Simulation summary

Task: estimate the HISS result for W incorporated on the Al sublattice in AlN (M_tot = 3 μ_B at q = 0, M_tot = 4 μ_B at q = -1) (remark: the spin is unsure; this method missed its lab check).
Answer: transition level above valence band (0/-1) 5.07 eV and transition level below conduction band (0/-1) 1.55 eV

Task: estimate the DD-RSH-CAM result for Pt incorporated on the Sc sublattice in monoclinic ordered Sc0.125Al0.875N (Cm) (chemically ordered alloy) (remark: spin-orbit coupling matters here, and is left out; less sure for a partly filled d or f shell).
Answer: transition level above valence band (+2/+1) 1.36 eV, transition level below conduction band (+2/+1) 4.64 eV, transition level above valence band (+1/0) 2.18 eV, transition level below conduction band (+1/0) 3.83 eV, transition level above valence band (0/-1) 3.57 eV and transition level below conduction band (0/-1) 2.44 eV

Task: estimate the G0W0@r²SCAN + r²SCAN relaxation energies result for Re incorporated on the Hf sublattice in monoclinic HfO2 (remark: spin-orbit coupling matters here, and is left out; less sure for a partly filled d or f shell; an unsure finite-size correction; the host's gap may be too narrow; not converged with the cell's size; not checked against measurements).
Answer: transition level above valence band (-4/-5) 5.18 eV

Task: estimate the r²SCAN with HSE06 band edges result for Mo incorporated on the Al sublattice in cubic ordered Ga0.75Al0.25P (P-43m) (chemically ordered alloy) (remark: less sure for a partly filled d or f shell).
Answer: transition level above valence band (+1/0) 1.10 eV, transition level below conduction band (+1/0) 1.19 eV, transition level above valence band (0/-1) 1.55 eV and transition level below conduction band (0/-1) 0.74 eV

Task: estimate the DD-RSH-CAM result for K on Cd's site in wurtzite CdSe (P63mc) (remark: spin-orbit coupling matters here, and is left out; a lower state may be missing; this method missed its lab check).
Answer: transition level above valence band (+1/-1) 0.56 eV and transition level below conduction band (+1/-1) 1.54 eV

Task: estimate the r²SCAN+rVV10 result for Al_Se point defect in suspended monolayer 1T-PtSe2 (remark: such values missed their lab check).
Answer: transition level above valence band (+1/0) 0.17 eV, transition level below conduction band (+1/0) 1.40 eV, transition level relative to the vacuum level (+1/0) -5.78 eV, transition level above valence band (0/-1) 0.88 eV, transition level below conduction band (0/-1) 0.69 eV and transition level relative to the vacuum level (0/-1) -5.07 eV

Q: What does r2SCAN give for substitutional Au complexed with a vanadium interstitial defect in Si (M_tot = 2 μ_B at q = +2, M_tot = 1 μ_B at q = +1) (remark: may be a broken-symmetry spin state; one charge would lose its carrier to a band; this method missed its lab check)?
A: The transition level above valence band (+2/+1) is -0.07 eV and the transition level below conduction band (+2/+1) is 0.85 eV.

Q: What does r²SCAN with HSE06 band edges give for Pt incorporated on the Al sublattice in luzonite Ga0.75Al0.25As (P-43m) (chemically ordered alloy) (remark: spin-orbit coupling matters here, and is left out; less sure for a partly filled d or f shell; a charge may not be stable)?
A: The transition level above valence band (+2/+1) is 0.09 eV and the transition level below conduction band (+2/+1) is 1.59 eV.